First-principles data

Calculations on the gas-phase protolysis Cu(iPr-amd) + N2H4 → Cu(NH2NH) + HiPr-amd (HiPr-amd: N,N'-diisopropylacetamidine, iPr-amd: N,N'-diisopropylacetamidinate) with r2SCAN-D4//ωB97X-D3(BJ) (remark: the same calculation in ωB97M-V missed its lab check on activation energies; the saddle lies below the separated products) yield a 298 K activation enthalpy for the singlet channel measured from the separated-reactant asymptote of -102.9 kJ mol⁻¹.

Calculations on an extra Ti atom in amorphous MoN (relaxed from the largest voids, mean over sites) with PBEsol on r2SCAN geometries (remark: not checked against measurements; a learned potential made the glass) yield an E_sol (ref. bulk Ti) of -2.47 eV.

Calculations on Rh/Rh(111), single adatom at an A-type step with alternating Rh and Co edge atoms with DFT-PBEsol (remark: the same calculation in r2SCAN+rVV10 missed its lab check on metal adatoms; the added element's arrangement is assumed) yield an E_ads(step foot) relative to the gas-phase atom (negative = exothermic) of -6.276 eV.

With rev-vdW-DF2, we obtain for the decomposition of surface-bound CFO to surface-bound CO and fluorine adatom on Co(0001) a breaking C-F bond distance at the TS of 1.51 angstrom, an absolute value of the transition-state imaginary frequency, frozen slab of 110 cm-1, a q_Bader(ads) at the TS of -0.72 e and a ΔE_ZPE‡ for the forward reaction of -0.05 eV.

With DFT-r2SCAN, we obtain for the F-O pair (F_C–O_i) in 4H-silicon carbide (P6_3mc) (4H, q = +1, C site (4 × Si at 1.89 Å)) a q_Bader(Si) at 2.1 Å from the defect centre (mean of 2 atoms, lower-valued of 2 distinct sets there) of 2.80 e, a q_Bader(Si) for one atom 2.1 Å from the defect center (higher of 2 distinct values at this distance) of 2.85 e, an atoms-in-molecules (AIM) charge of one silicon atom 2.2 Å from the defect's center of 2.86 e, a C Bader charge averaged over 4 atoms located 3.0 Å from the center of the defect of -2.71 e, a C Bader charge averaged over 4 atoms located 3.1 Å from the center of the defect of -2.73 e and a C Bader charge averaged over 4 atoms located 3.3 Å from the center of the defect of -2.74 e.

With scalar-relativistic r2SCAN, we obtain for the P + Zr system (two neutral atoms in free space) (lowest-energy spin-unrestricted solution found) an excess of α over β electrons at an interatomic distance of 2 Å of 1.

Calculations on gaseous SnOI2 (name: diiodooxotin) with ωB97M-V//ωB97X-D3(BJ) (remark: not checked against measurements; spin-contaminated; probably a little low, as the bonds to iodine come out too short) yield a first VDE of the corresponding monoanion of 3.81 eV.

Calculations on an In atom (bonded to 6 O at 2.08 to 2.28 Å) in amorphous In-Ga-Zn oxide (In:Ga:Zn = 1:3:6) (defect-free, quenched sample 2) with LAK on r2SCAN geometries (remark: such values missed their lab check, which had only other elements; a learned potential made the glass) yield a quadrupole coupling constant C_Q of ¹¹⁵In of 114 MHz.

With DFT (LDA), we obtain for a parallel-aligned BN homobilayer undergoing in-plane interlayer translation from Ab Bc to Ab Ca registry (biaxially strained by +2%, stacking written from the bottom layer up, anion sites capitalized) (remark: not checked against measurements) a monolayer 2D elastic constant C11 of 262.9 N/m and a monolayer 2D elastic constant C12 of 47.8 N/m.

With HSE06 on r2SCAN geometries, we obtain for InP (F-43m) with S on 6.25% of the P sites (1.2×10²¹ cm⁻³) (periodic array of neutral dopants, at the undoped r2SCAN+rVV10 lattice, no spin-orbit coupling) (remark: not checked against measurements) a shift of the valence band maximum on doping, referenced to the host atomic cores of -0.115 eV, an unfolded spectral weight of the valence band maximum of 96 %, a S share of the VB edge of 2.4 %, a conduction-band shift ΔE_c relative to the undoped crystal, aligned at the host cores of -0.218 eV, an unfolded spectral weight of the conduction band minimum of 96 % and a percentage contribution of sulfur to the conduction band minimum (CBM) of 3.5 %.

Calculations on a Ga atom (bonded to 4 O and 1 H; to 4 O without the defect; 1.94 Å from the defect) at an O vacancy holding two H (charge 0; as two H on metals; the missing O was bonded to 3 Ga; nearest metals Ga at 1.9 Å, Ga at 2.0 Å, Ga at 2.4 Å, Ga at 3.3 Å and Ga at 3.4 Å) in amorphous ternary oxide containing gallium and zinc in a mole ratio of 2 to 1 with DFT-r2SCAN (remark: not checked against measurements; a learned potential made the glass; with the core hole its sign may differ) yield a Ga 1s binding energy shift in the initial-state approximation, relative to the Ga mean in the pristine film of 0.42 eV and an initial-state Ga 1s core-level shift (CLS) from the same atom's binding energy in the pristine structure of 0.15 eV.

Calculations on the Ga-N pair (Ga_Si–N_O) in alpha-quartz silica (charge +1, spin 1/2, about C1 symmetry, nucleus: Si with 3 O at 1.59 to 1.63 Å and 1 N at 1.82 Å, 1.82 Å from the atom with the most spin) with DD-PBE0 on HSE06 geometries (remark: the isotropic part lacks core polarization) yield a ²⁹Si isotropic hyperfine coupling constant of 22.0 MHz and a b(²⁹Si) (A∥ = a + 2b) of -1.13 MHz.